Calculated properties

HSE06 predicts that LiAg3Ga20S32 [I-42m] has an atomic volume of 22.0 Å^3/atom.
r²SCAN gives the (032) surface of Ag2MgSiS4 [Pc] (remark: perhaps lowered by a distortion) a γ_surf of 0.41 J/m^2.
DD-r2SCANH with spin-orbit coupling gives Na2SnSe3 [P2_1/c] a difference between the lowest direct and fundamental band gaps (E_dir − Eg) in DD-r2SCANH of 0.00 eV.
HSE06 gives SrZn7O8 [P3m1] a calculated Eg^SOC of 2.68 eV.